DFT (r2SCAN) predicts that the (100) surface of Ca2ZrS4 (space group Pbam) (outermost layer S, subsurface S and Ca) has a perpendicular relaxation of the outermost sulfur atoms away from the slab's central plane of -0.10 angstrom.
DFT (r2SCAN) gives the (110) surface of TbCu4Ag (space group F-43m) (ending in half a plane of Cu over TbCu2Ag) a perpendicular relaxation of the outermost copper atoms away from the slab's central plane of -0.18 angstrom.
r2SCAN+rVV10 predicts that the (001) surface of Cd3ZnTe4 (space group I-42m) (ending in half a plane of Cd over 2 Te) has a perpendicular relaxation of the outermost cadmium atoms away from the slab's central plane of -1.46 angstrom.
DFT (r2SCAN) gives the (105) surface of Sc5AsSe4 (space group Immm) (outermost layer Sc5AsSe4, subsurface Sc5AsSe4) a perpendicular relaxation of the outermost arsenic atoms away from the slab's central plane of 0.20 angstrom.
DFT (r2SCAN) predicts that the (101) surface of Ni5Zn2Al (space group I4/mmm) (outermost layer half a plane of Ni, subsurface Ni and Zn) has a perpendicular relaxation of the outermost nickel atoms away from the slab's central plane of -0.23 angstrom.
DFT (r2SCAN) predicts that the (10-11) surface of SrCu2Si (space group R-3m) (ending in half a plane of Sr over Cu) has a perpendicular relaxation of the outermost strontium atoms away from the slab's central plane of -0.11 angstrom.
DFT (r2SCAN) gives the (10-10) surface of PbSb2O6-type CaSb2O6 (space group P-31m) (ending in half a plane of CaO2 over Sb) a perpendicular relaxation of the outermost calcium atoms away from the slab's central plane of -0.38 angstrom and a perpendicular relaxation of the outermost oxygen atoms away from the slab's central plane of -0.05 angstrom.
DFT (r2SCAN) predicts that the (101) surface of Nb5Si3 (space group I4/mcm) (ending in Nb over Si) has a perpendicular relaxation of the outermost niobium atoms away from the slab's central plane of -0.28 angstrom.